Simulation summary

Crystal	Symmetry	Case	Functional	Remark	Result
FeSi-type CoGe	-	(001) facet, slab thickness = 9.3 Å	r2SCAN	-	WF 4.51 eV
NbWS$_{3}$Se	P3m1	-	r2SCAN+rVV10	doubtful	electronic DOS in a window of about ±0.4 eV centered on the Fermi energy 0.379 states/eV per atom